With DFT (r2SCAN), we obtain for a Ga atom (bonded to 4 O; 3.87 Å from the defect) at interstitial H (charge +1; as a hydroxyl; nearest metals Ga at 2.3 Å, Ga at 2.7 Å, Zn at 2.7 Å, In at 2.8 Å and Zn at 3.0 Å) in amorphous InGaZnO4 (cooled at 270 K/ps) (remark: not checked against measurements; a learned potential made the glass; without the cell's charged background, about 0.2 eV higher per unit of positive charge; with the core hole its sign may differ) an initial-state Ga 1s binding-energy shift (relative to its element's mean in the defect-free film) of -0.37 eV and an initial-state Ga 1s binding-energy shift (relative to the same atom without the defect) of 0.06 eV.